First-principles data

r2SCAN-L predicts that Ru2VSi (Fm-3m) (under 7.5 GPa) (remark: not the ground state) has a magnetic moment per atom of 0.25 μ_B/atom. MS-PBEl gives Fe5V (P2/m) (remark: doubtful) a magnetic moment per atom of 1.56 μ_B/atom. LDA predicts that stannite copper manganese tin selenide (I-42m) (under biaxial strain of +2% in the (001) plane, other dimensions fixed) has a magnetic moment per atom of 0.61 μ_B/atom. r2SCAN-L gives Co2NbMg (P4/mmm) a magnetic moment per atom of 0.31 μ_B/atom. HSE06 gives CoRhFeSi (F-43m) a magnetic moment per atom of 1.50 μ_B/atom. r²SCAN predicts that FeNa2O2 (P-3m1) (remark: not the ground state) has a magnetic moment per atom of 0.94 μ_B/atom. r²SCAN gives Ir5Cr (Cmmm) (remark: doubtful: two programs disagree under PBEsol) a magnetic moment per atom of 0.19 μ_B/atom. HSE06 gives Au4Pd6EuLa (Immm) a magnetic moment per atom of 0.58 μ_B/atom. r²SCAN gives Mn2Sr2OTe2F2 (I4/mmm) (uniaxial strain ε = -1.5% along [110]) a magnetic moment per atom of 0.00 μ_B/atom. LDA predicts that SnMn3Nb2 (R-3m) (lattice fixed to that of Nb2Mn3Ge) has a magnetic moment per atom of 0.45 μ_B/atom. HSEsol gives Ir2SmSi2 (I4/mmm) a magnetic moment per atom of 1.18 μ_B/atom. LAK gives Heusler Co2MnGa (Fm-3m) (+4.5% uniaxial strain along [111]) a magnetic moment per atom of 1.37 μ_B/atom. In the lab, unstrained Co2MnGa (cubic Heusler, Fm-3m) shows a saturation moment per atom of 1.01 μB.